* Ga₂AlN₂P (space group P6₃mc), -3% uniaxial strain along [1-100]: r2SCAN+rVV10 lattice constant a 3.316 Å, lattice constant c 16.90 Å, density 4.561 g/cm³, mean distance to the nearest neighbour 1.979 Å, shortest distance from Ga to its first shell of neighbours 1.944 Å, longest distance from Ga to its first shell of neighbours 2.035 Å
* O1-nickel dioxide, started as P-3m1: PBE0 calculated smallest direct gap 3.274 eV